Computed values

| compound | symmetry | experiment | method | calculated electronic band gap [eV] |
|---|---|---|---|---|
| Ag2HgSnS4 | P2/m, #10 | Ag2HgSnS4 (orthorhombic): band gap 1.38 eV (298 K) | DFT-HSE06 | 0.00 |
| Na3AlP2 | Ibam, #72 | - | DFT-HSE06 | 2.20 |
| BaSc2Se4 | Cmcm, #63 | - | evGW0 | 2.18 |
| Mn3Fe4Co | R-3m, #166 | - | DFT-r2SCAN | 0.00 |
| ordered K0.5Li0.5MgH3 | P-31m, #162 | - | DFT-HSE06 | 4.63 |
| Fe4Ir4B | P4/mmm, #123 | - | DFT-r2SCAN | 0.00 |
| LuPaO4 | R-3m, #166 | - | DFT-HSE06 | 4.84 |
| potassium germanium chloride | P2_12_12_1, #19 | - | DFT-HSE06 | 4.79 |
| Li2SrMgP2 | P3m1, #156 | - | DFT-r2SCAN | 1.69 |
| B3O4F | Pca2_1, #29 | - | DFT-r2SCAN | 9.28 |
| chloryl fluoride | P2_1/c, #14 | - | r2SCAN+rVV10 | 3.95 |
| RaPtI6 | P42/m | - | DFT-HSE06 | 1.17 |